Calculated properties

PBEsol predicts that the band of the Si-O stretch of OH bonded to Hf and Si (one mode per cell) at the reacting site after the step O-H* + O-Hf(OH)3* → (O)2Hf(OH)2* + H2O (earlier: HfCl4 binds at O-H and loses Cl as HCl, then H2O replaces the grafted group's Cl with OH, releasing HCl (three times)) on amorphous SiO$_2$ with 4.1 OH/nm² (1.5 nm² cell) (remark: not checked against measurements; one small patch, and a learned potential made the glass; the product may have lower forms) has an absolute IR intensity A per cell (E-field perpendicular to the surface) of 12 km/mol.
r²SCAN+rVV10 predicts that the band of the symmetric Ru-F stretch of F bonded to three Ru (2 modes per cell) at the reacting site before the step WF4* → WF3* + F* (earlier: WF6 dissociates at its bond to F, then the fragment gives F to the face) on clean Ru(0001) (1.0 nm² cell) (remark: not checked against measurements) has an absolute IR intensity A per cell (E-field perpendicular to the surface) of 10 km/mol.
rev-vdW-DF2 predicts that the band of the bend of SiH bonded to Ge and two Si (mixed with the bend of SiH bonded to three Si; 2 modes per cell) at the reacting site after the step SiHCl3(g) → SiHCl2* + Cl* (at two bonded surface atoms (bare Ge and bare Ge)) on otherwise H-passivated (110) surface of Si (1.3 nm² cell) (remark: not checked against measurements; the product may have lower forms) has an absolute IR intensity A per cell (E-field perpendicular to the surface) of 0.3 km/mol.
r²SCAN+rVV10 gives the band of the O-H stretch of hydrogen-bonded OH bonded to two Al (one mode per cell) at the reacting site before the step O-H* + Si(nPr)Cl3 → O-Si(nPr)Cl2* + HCl on hydroxylated α-Al$_2$O$_3$(0001) surface with 15.3 bridging OH groups per nm² (1.4 nm² cell) (remark: not checked against measurements) an absolute IR intensity A per cell (E-field perpendicular to the surface) of 0.3 km/mol.